Simulation summary

According to PBEsol ΔSCF on r²SCAN+rVV10 geometries, a surface Mo atom (bonded to H and 10 Mo; level with the adsorbate-free surface's top heavy atom) beside reacted Hf(MeCp)2Me(OMe) (rearranged) on Mo(110) (clean surface) (adsorbed at a surface density of 0.65 × 10¹⁴ per cm²) (remark: its lab check passed, but had no case like this; other products may be lower) has a Mo 3d5/2 binding energy (referenced to the Fermi level, calibrated to one measured line) of 227.70 eV and a XPS chemical shift of Mo 3d5/2 from the substrate component of -0.19 eV.
According to PBEsol, the band of the wag of SH2 bonded to Zn (mixed with the rock of SH2 bonded to Zn; the higher in wavenumber of 2 such; one mode per cell) at the reacting site after the step S-H* + HfCl4 → S-HfCl3* + HCl on ZnS(110) (B3 structure) with a partially dissociated H2S layer (1:1 with surface Zn, one-third present as SH + H) (slab model with a cell area of 1.2 nm²) (remark: not checked against measurements; the product may have lower forms) has an integrated IR absorption intensity per cell, polarised along the surface normal of 1.5 km/mol.
At the HSE06 on r²SCAN geometries level, germanium on the indium site at the undissociated screw dislocation in indium phosphide InP in F-43m (Burgers vector 1/2⟨110⟩, line along ⟨110⟩, core structure: glide set, reconstructed with a double period, one defect per 16.7 Å of line) (remark: the same calculation in r2SCAN missed its lab check in Si) shows a dislocation binding energy of the defect with charge +1, positive if attractive of 0.31 eV.
At the r²SCAN+rVV10 level, Sb2Te3 in R-3m (tetradymite structure, (0001)[1-100] shear, other stresses relaxed) shows a gap between the layers (at 0% shear strain) of 2.976 Å, a gap between the layers (at 1.4% shear strain) of 2.979 Å, a gap between the layers (at 3.5% shear strain) of 3.016 Å, a gap between the layers (at 4.4% shear strain) of 3.045 Å, a gap between the layers (at 5.2% shear strain) of 3.071 Å and a gap between the layers (at 6.1% shear strain) of 3.100 Å.
According to HSE06 ΔSCF on r²SCAN+rVV10 geometries, an O atom (in C11H10Co2O5; bonded to C, and to Hf of the surface; one of 2 alike) of the adsorbed product of the step CCTBA → CO* + C11H10Co2O5* (CCTBA dissociates at its Co-C bond) on clean monoclinic HfO2(-111) slab (adsorbed at a surface density of 0.76 × 10¹⁴ per cm²) (remark: not checked against measurements; the product may have lower forms; less sure, as electrons probably drifted into a level that the hole pulls down) has a core-level O 1s binding-energy shift (relative to O bonded to C in gaseous CCTBA) of -0.63 eV.
At the G0W0@ωB97X-D3(BJ)//ωB97X-D3(BJ) level, gaseous IrCp(C4H6) (name: (butadiene)(cyclopentadienyl)iridium) (remark: not checked against measurements) shows a BE of occupied level 1 (levels counted from the highest, degeneracies grouped) of 7.3 eV, a BE of occupied level 2 (levels counted from the highest, degeneracies grouped) of 8.0 eV, a BE of occupied level 3 (levels counted from the highest, degeneracies grouped) of 8.3 eV, a BE of occupied level 4 (levels counted from the highest, degeneracies grouped) of 8.6 eV, a BE of occupied level 5 (levels counted from the highest, degeneracies grouped) of 8.8 eV and a BE of occupied level 6 (levels counted from the highest, degeneracies grouped) of 10.4 eV.
According to r2SCAN, an O atom (bonded to 2 Ga and 1 Zn; 2.56 Å from the defect) at interstitial H (charge +1; as a hydroxyl; nearest metals Ga at 2.2 Å, Zn at 2.4 Å, Ga at 2.7 Å, In at 2.8 Å and In at 2.9 Å) in a-In–Ga–Zn–O with cation ratio In:Ga:Zn = 1:4:1 (remark: such values missed their lab check; a learned potential made the glass) has a ¹⁷O QCC (C_Q) of 3.69 MHz and an EFG tensor asymmetry of 0.41.
According to ωB97M-V//r²SCAN+rVV10, the ligand transfer F* + MoO2Cl2 → Cl* + MoO2FCl, which hands Cl to a top Zn atom (originally bonded to 4 F and 1 O) on fluorinated wurtzite ZnO(10-10) with 11.9 F/nm² (in-plane supercell area: 1.34 nm2) (remark: r2SCAN+rVV10 missed its lab check on barriers; a lower path may exist; other bonds change too; the surface is metastable, as it has a lower form) has a barrier height measured from the adsorbed state of 0.37 eV, an apparent activation barrier relative to the separated reactants of -0.52 eV and a backward barrier from the adsorbed product state of 0.01 eV.
According to HSE06 on r²SCAN geometries, an H atom (neighbours Ga at 1.57 Å (which has 3 O); nearest O at 2.72 and 2.76 Å) at an O vacancy holding one H (charge +1; as H on metal; the missing O was bonded to 2 Ga and 1 Zn; nearest metals Ga at 1.6 Å, Zn at 2.6 Å, Ga at 2.7 Å, Ga at 2.9 Å and Ga at 3.1 Å) in a-In–Ga–Zn–O with cation ratio In:Ga:Zn = 1:2:1 (remark: such values missed their lab check, which had only other elements; a learned potential made the glass) has a ²H quadrupole coupling C_Q (eQV_zz/h) of 0.070 MHz and an EFG tensor asymmetry of 0.08.
At the HSE06 level, the Ge(Al)–Hf(Al) center in wurtzite AlN (charge +1, spin 1/2, about C1 symmetry, nucleus: Ge with 4 N at 1.91 to 1.94 Å, part of the defect and with the most spin) (remark: this charge is never the stable one) shows a ⁷³Ge quadrupolar coupling constant of 19.8 MHz, an asymmetry parameter of the electric-field-gradient (EFG) tensor of 0.41, a Voronoi spin population of the atom of 0.229 electrons, a net s-electron spin within the atom's projector augmented-wave sphere of 0.033 electrons, a p-orbital spin population in the atom's PAW sphere of 0.052 electrons and a d-orbital spin population in the atom's PAW sphere of 0.025 electrons.
At the HSE06 level, the C(N)–Si(B) center in h-BN (at the measured lattice, charge +1, spin 1/2, about Cs symmetry, nucleus: N with 3 B at 1.43 to 1.46 Å, 3.21 Å from the atom with the most spin, mean of 2 alike) shows an isotropic hyperfine parameter A_iso of ¹⁴N of 1.71 MHz, a nitrogen-14 anisotropic hyperfine parameter (A∥ − a)/2 of 0.94 MHz, a ¹⁴N NQCC of -0.20 MHz, an asymmetry parameter of the electric-field-gradient (EFG) tensor of 0.46, a Voronoi spin population of the atom of 0.015 electrons and a net s-electron spin within the atom's projector augmented-wave sphere of 0.001 electrons.
According to r2SCAN, an O atom (bonded to 3 Ga; 2.59 Å from the defect) at an O vacancy with one H 2.6 Å away (charge -1; as H on metal; the missing O was bonded to 4 Ga; the metals nearest to the vacant site are Ga at 1.5 Å, Ga at 1.8 Å, Ga at 2.3 Å, Ga at 2.3 Å and Ga at 3.3 Å) in amorphous Ga2O3 (a-Ga2O3) (remark: not checked against measurements; a learned potential made the glass; metals trap two of the electrons; without the cell's charged background, about 0.2 eV higher per unit of positive charge; with the core hole its sign may differ) has an initial-state contribution to the O 1s binding energy shift from the average over O atoms in the defect-free film of -0.11 eV and an initial-state O 1s core-level shift (CLS) from the same atom's binding energy in the pristine structure of -0.04 eV.
According to r2SCAN, Cl_O in amorphous Ga-Zn oxide (Ga:Zn = 1:1) (remark: a learned potential made the glass; not checked against measurements) has an O vacancy filling energy standard deviation across sites (½Cl2 as the source, initial charge 0, final charge +1, Fermi energy at the CBM) of 0.43 eV and an O vacancy filling energy standard deviation across sites (½Cl2 as the source, initial charge +2, final charge +1, Fermi energy at the CBM) of 0.47 eV.
According to r²SCAN+rVV10, a 4-atom gold cluster adsorbed on the α-cristobalite SiO2(101) surface bearing 2.4 trimethylsiloxy and 2.4 OH groups per nm² (most favorable adsorption geometry found, cluster unreacted with the surface) (remark: this method missed its lab check; may include a change of the surface itself; an atom lies within the surface; the flat form isn't level) has a binding energy per atom relative to isolated adatoms (positive = bound) of 1.55 eV, a detachment energy of one atom to an isolated adatom of 2.47 eV, an excess energy per atom relative to the bulk metal of 1.59 eV, a mean adsorption energy per atom relative to free atoms (positive = exothermic) of 2.23 eV and a binding energy relative to separate adsorbed clusters of 2 and 2 atoms (positive if bound) of 0.40 eV.
At the r2SCAN level, Mo diffusion via vacancies in Ni2Al3 intermetallic in P-3m1 (substituting for Ni, as a complex with a vacant Ni site) (remark: not checked against measurements) shows an impurity–vacancy binding energy (positive if attractive) of 1.00 eV.
At the r²SCAN+rVV10 level, (Mg, Ti) co-doped layered hexagonal AlN with 8.33% Mg and 8.33% Ti on the cation sites, layers held flat (lattice-matched in plane to wurtzite (0001), biaxially strained by +3%, one SQS supercell (Al40Mg4Ti4N48)) (remark: not checked against measurements) shows an energy relative to the wurtzite film of 121.8 meV per formula unit.